Computed values

## Li6Ga5N7 (R3m), (0001) surface
r²SCAN results
remark: may be polar
E$_{surf}$: 0.86 J/m2

## CoAg$_6$Al$_2$ (107) (I4/mmm, no. 139)
r²SCAN results
E$_{surf}$: 1.24 J/m2

## Mg2InO2(BO3) (Pbam), (101) surface
r2SCAN+rVV10 results
remark: may be polar
E$_{surf}$: 1.52 J/m2

## A15 Nb$_3$Ge (221)
r²SCAN results
E$_{surf}$: 2.06 J/m2

## Sr$_2$InSb$_2$F (110) (P4$_2$/mcm, no. 132)
r2SCAN+rVV10 results
E$_{surf}$: 0.53 J/m2

## BeGe$_{20}$Si$_{10}$N$_{40}$ (100) (Pm, no. 6)
r²SCAN results
remark: may be polar
E$_{surf}$: 1.84 J/m2

## SrPtAl$_4$ (101) (Pmma, no. 51)
r²SCAN results
E$_{surf}$: 1.07 J/m2

## TiP$_2$ (110) (I4/mcm, no. 140)
r²SCAN results
E$_{surf}$: 1.22 J/m2

## SnP$_2$O$_6$F$_2$ (0001) (P$\bar{3}$, no. 147)
r²SCAN results
E$_{surf}$: 0.03 J/m2

## TiV47Ga15BC16 (Pm), (010) surface
r²SCAN results
E$_{surf}$: 2.49 J/m2

## Ba2C3 (C2/m), (110) surface
r2SCAN+rVV10 results
E$_{surf}$: 0.77 J/m2

## MnSn$_3$O$_8$ (010) (P2$_1$/c, no. 14)
r2SCAN+rVV10 results
E$_{surf}$: 1.62 J/m2

## Ta$_{20}$N$_{19}$ (01$\bar{1}$8) (R$\bar{3}$m, no. 166)
r²SCAN results
E$_{surf}$: 3.12 J/m2

## Ag$_3$O (20$\bar{2}$1) (P$\bar{3}$1m, no. 162)
r²SCAN results
E$_{surf}$: 0.96 J/m2

## LiCuBeSnS$_4$ (112) (I$\bar{4}$, no. 82)
r²SCAN results
remark: may be polar
E$_{surf}$: 0.69 J/m2

## pyrochlore Nd$_2$Hf$_2$O$_7$ (331), alternative termination
r²SCAN results
E$_{surf}$: 1.44 J/m2

## Tl$_{11}$CuPa$_4$F$_{32}$ (11$\bar{1}$) (Cm, no. 8)
r²SCAN results
E$_{surf}$: 0.16 J/m2

## Nb$_4$Al (110) (Fmmm, no. 69)
r²SCAN results
E$_{surf}$: 2.34 J/m2

## ScCo$_2$B$_2$ (001) (I4/mmm, no. 139), alternative termination, non-spin-polarized
r²SCAN results
E$_{surf}$: 2.36 J/m2

## Hf$_7$C$_6$O$_2$ (0001) (P$\bar{3}$m1, no. 164)
r²SCAN results
E$_{surf}$: 0.03 J/m2

## YHfRe$_3$Os (20$\bar{2}$3) (P6$_3$mc, no. 186)
r²SCAN results
E$_{surf}$: 2.84 J/m2

## TiGe$_2$F$_8$ (10$\bar{4}$) (Pc, no. 7)
r2SCAN+rVV10 results
E$_{surf}$: 0.28 J/m2

## CuNi$_{40}$IrTe$_{32}$ (001) (Pm, no. 6)
r²SCAN results
E$_{surf}$: 0.14 J/m2

## CaY$_7$Si$_3$O$_{16}$(AsO$_4$) (P1, no. 1), (01$\bar{1}$) facet
r²SCAN results
E$_{surf}$: 1.21 J/m2